Computed values

Calculations on three-step thermal ALD of Mo on the Mo(321) surface with sequential MoCl5, O2 and H2 exposures (doses: 10 Pa for 2 s then 100 Pa for 10 s then 100 Pa for 10 s, with 5 s purges) with a mean-field microkinetic model on rev-vdW-DF2 (worse than guessing on published processes) (remark: this model missed its lab check; every site acts as a step edge in the model; saturation is unsure, as dense layers rebuild the surface; no growth of Mo, with solid MoO2 favoured; that may be false, as this functional puts deposition too far uphill) yield a net Mo growth per cycle (100 °C) of 0.00 atoms/nm², a net Mo growth per cycle (200 °C) of 0.00 atoms/nm², a net Mo growth per cycle (300 °C) of 0.00 atoms/nm² and a net Mo growth per cycle (400 °C) of 0.00 atoms/nm².